Calculated properties

r²SCAN predicts that B at the Cu/TaN coincidence phase boundary, (111) plane of Cu against the Ta-terminated (0001) plane of WC-type TaN (0.66 nm² of interface per solute atom, surface cell ratio 4:3, relative rotation 30°, residual TaN strain -0.6% / -0.6%) (remark: this method missed its lab check; an idealized interface, with no sites tried inside the TaN; the host has moments that may be an artifact; the conductor would break within itself first) has a Rice-Wang change in the work of separation per solute atom (negative if embrittling) (solute on the Cu fracture surface) of 1.10 eV and a change in the work of separation per area (solute on the Cu fracture surface) of 0.27 J/m².
LC-ωPBE-D3(BJ)/SMD//B3LYP-D4 predicts that the aqueous cleavage of the Ga-N bond of GaCl2(H2O)-NH2 (a cluster model of GaN) by HF (3 further explicit waters, etchant at 1 mol/L, a path on which the metal first binds the new group) (remark: this method missed its lab check; the metal has fewer neighbors than in many solids, so may react far more easily than its film; the metal may hold too few waters; ωB97M-V's barriers on metals are below measured ones) has a Gibbs energy barrier at 25 °C (largest rise from the reactants or any minimum reached first) of 48.2 kJ/mol and a log10 of the Eyring rate per bond in s⁻¹ (25 °C, 1 mol/L of etchant) of 4.4.
r2SCAN+rVV10 gives wurtzite AlN doped with Hf (6.25% of cation sites), charge-compensated by cation vacancies (2.08% of cation sites) ((0001) film, +1% biaxial strain, Al44Hf3N48 SQS cell, homogeneous polarization switching via the h-BN-like structure) (remark: this method missed its lab check; real films switch at far lower fields) an intrinsic coercive field from the path's steepest slope (forward) of 25.7 MV/cm and an intrinsic coercive field from the path's steepest slope (backward) of 25.8 MV/cm.
r2SCAN with semicore states gives a Ga atom (bonded to 4 O at 1.80 to 1.85 Å) in amorphous In-Ga-Zn-O (In:Ga:Zn = 1:4:1) (defect-free, melt-quenched sample 3) (remark: such values missed their lab check; a learned potential made the glass) a quadrupole coupling C_Q of ⁷¹Ga of -10.9 MHz.
r²SCAN predicts that an In atom (bonded to 6 O; 3.01 Å from the defect) at interstitial H (charge +1; as a hydroxyl; nearest metals Zn at 2.5 Å, In at 2.8 Å, In at 2.9 Å, In at 3.0 Å and In at 3.0 Å) in amorphous In-Ga-Zn-O (In:Ga:Zn = 10:1:1) (remark: not checked against measurements; a learned potential made the glass; the structure isn't a minimum in HSE06; includes a lasting rearrangement of the glass; without the cell's charged background, about 0.2 eV higher per unit of positive charge; with the core hole its sign may differ) has an initial-state In 1s binding-energy shift (relative to its element's mean in the defect-free film) of -0.12 eV and an initial-state In 1s binding-energy shift (relative to the same atom without the defect) of 0.30 eV.
r2SCAN+rVV10 predicts that the band of the bend of SiH bonded to Ge and two Si (mixed with the wag of PH2 bonded to Ge; 3 modes per cell) at the reacting site after the step PH3(g) → PH2* + H* (at two bonded surface atoms (bare Ge and bare Ge)) on (110)-oriented silicon with hydrogen surface termination outside the reaction site (1.3 nm² supercell) (remark: the product may have lower forms) has a share of the named motion in the band of 61 %.
r2SCAN+rVV10 predicts that a metal-ferroelectric-metal stack of (001)-oriented P4mm BaTiO3 and Pt(001) electrodes at zero bias (17 cation planes thick, ending in BaO, fcc Pt strained to fit the film, abrupt single-domain model, with Pb in place of all the outermost cations at its top interface, polarized away from the top interface, at the interface that the polarization points toward) (remark: not checked against measurements) has an areal density of contacts from the film's Ba to the electrode's Pt of 31.8 per nm², a shortest length of contacts from the film's Ba to the electrode's Pt of 3.15 Å and a mean length of contacts from the film's Ba to the electrode's Pt of 3.97 Å.
PBEsol ΔSCF on r2SCAN+rVV10 geometries gives a C atom (bonded to 3 H and Hf, and to Si of the surface) of intact adsorbed HfCp2Me2 on dried a-SiO2 with strained, exposed Si atoms and 1.4 free OH groups per nm² (surface coverage 0.69 nm⁻²) (remark: its lab check passed, but had no case like this; one small patch, and a learned potential made the glass; the surface is metastable, as it has a lower form; partly dissociated, with a bond stretched by over 18%; at best metastable, as a reacted form is lower) a core-level C 1s binding energy (from the vacuum level of the adsorbate-free surface, calibrated to one measured line) of 291.05 eV.
r²SCAN predicts that BP (F-43m) (in tension along [110], other stresses relaxed) has a strain energy (at 15% tensile strain) of 238.2 meV/atom, a strain energy (at 17.5% tensile strain) of 306.5 meV/atom and a strain energy (at 20% tensile strain) of 378.4 meV/atom.
r2SCAN with HSE06 band edges predicts that erbium incorporated on the gallium sublattice in GaP has an only stable charge of 0.00 e.
r2SCAN+rVV10 on r2SCAN geometries predicts that cleavage through a sheet of Nb on Rh sites in the (111) plane of Rh (Fm-3m) (4.0 Nb per nm² or 1 per 4 primitive cells of the plane, neutral cell, cut between atomic planes 2.19 Å apart) (remark: not checked against measurements; r2SCAN probably overstates the clean faces' magnetism) has a relaxed work of separation (both faces together) of 5.52 J/m².
HISS predicts that a threefold-coordinated Ge atom bonded to three Si atoms near the interface of strain-relaxed Si0.75Ge0.25(001) with SiO2 (0.5 Å into the Si0.75Ge0.25 from interface 2, total charge 0, reaction: Ge• + HF → Ge-F + H) (remark: one path at one site in one model; the released atom ends up bonded, not free; the products have a lower arrangement; not checked against measurements) has an energy of the final state relative to the neutral dangling bond alone and HF in the gas of -0.01 eV.
LAK on r2SCAN geometries predicts that an In atom (neighbours O at 2.10, 2.16, 2.19 and 2.20 Å; nearest metal In at 3.16 Å; 1.99 Å from the defect) with the most spin in its sphere at an O vacancy with one H 2.6 Å away (charge 0; as H on metal; the missing O was bonded to 3 In; the metals nearest to the vacant site are In at 2.0 Å, In at 2.1 Å, In at 2.3 Å, Zn at 3.3 Å and Zn at 3.3 Å) in amorphous In-Zn oxide (In:Zn = 5:1) (remark: not checked against measurements; a learned potential made the glass; it may ionize in a larger cell; the isotropic part lacks core polarization; this form is never the stable one in HSE06) has an isotropic ¹¹⁵In hyperfine coupling of 3558 MHz, a principal ¹¹⁵In hyperfine value (smallest in size) of 3475 MHz, a principal ¹¹⁵In hyperfine value (middle in size) of 3481 MHz and a principal ¹¹⁵In hyperfine value (largest in size) of 3717 MHz.
PBEsol on r2SCAN geometries gives interstitial antimony in NbB2 (P6/mmm) (remark: not checked against measurements; it pushes an atom of B off its site) a solution energy (against bulk Sb) of 13.82 eV.
PBEsol ΔSCF on r2SCAN+rVV10 geometries gives a C atom (bonded to 2 H, N and C; C-N 1.46 Å, C-C 1.52 Å) of intact adsorbed Zr(NEtMe)4 on bare Ir(111) (coverage 0.63 per nm²) (remark: not checked against measurements) a core-level C 1s binding-energy shift (relative to C bonded to 2 H, N and C in gaseous Zr(NEtMe)4, after adding the adsorbate-free surface's work function) of -0.42 eV.
r²SCAN gives a Zn atom (bonded to 4 O; 2.64 Å from the defect) at interstitial H (charge +1; as a hydroxyl; nearest metals Ga at 2.3 Å, Ga at 2.4 Å, Ga at 2.6 Å, Zn at 2.6 Å and Ga at 3.1 Å) in amorphous Ga-Zn oxide (Ga:Zn = 5:1) (remark: such values missed their lab check; a learned potential made the glass) a quadrupole coupling C_Q of ⁶⁷Zn of -26.5 MHz and a field-gradient asymmetry η of 0.71.